First-principles data

1. InAlAsSb [P3m1], (11-20) surface, 6.4 Å film: PBE EA 4.36 eV
2. InAs, (110) film, about 11 Å thick, with Sb for the outermost As: PBE+D3(BJ) EA 3.99 eV
3. GaAs (gallium arsenide), (110)-oriented surface, 4.0 Å film: PBE+SOC EA 3.45 eV; vs experiment: electron affinity 4.07 eV (single crystal, (110) face, photoelectric threshold minus gap)
4. RuS₂ (ruthenium disulfide) [Pnnm], (001)-oriented surface, 19.8 Å film: HSE06@PBE EA 4.49 eV
5. Al2SeS [P-3m1], sheet, 1 layer: RPBE+D3 (remark: doubtful) EA 3.55 eV
6. orthorhombic magnesium germanium nitride(100) slab [Pna2₁], 5.5 Å film: PBEsol EA 3.43 eV
7. PbFBr(100) slab [P4/nmm], 6.2 Å film: rev-vdW-DF2 EA 3.37 eV
8. GeSi₄(100) slab [C2/m], 5.6 Å film, hydrogen-capped: LDA EA 3.33 eV
9. GeZrO₄(100) slab [Cmmm], 13.2 Å film: r2SCAN EA 6.58 eV
10. SnPbS2 [P4/mmm], (110) surface, 14.6 Å film: r2SCAN EA 3.47 eV
11. SnSi₂Ge₃(010) slab [Imm2], 18.2 Å film, hydrogen-capped: PBE EA 3.49 eV
12. layered hexagonal aluminum nitride(101̄0) slab, 11.4 Å film: PBE EA 2.72 eV; vs experiment: AlN (phase not stated): electron affinity 1.9 eV (clean surface, approximate)
13. Bi₃SbSe₆, 2D slab: PBE+D3(BJ) (remark: doubtful) EA 4.92 eV
14. FeTeS [P21/c], (010) surface, 5.9 Å film: BLYP (remark: doubtful) EA 4.08 eV
15. Si₅CGe₄(112̄0) slab [R3m], 3.8 Å film: r2SCAN EA 4.53 eV
16. ZnGeCl₆ [C2], 2D slab, 2 layers: HSE06@PBE EA 4.72 eV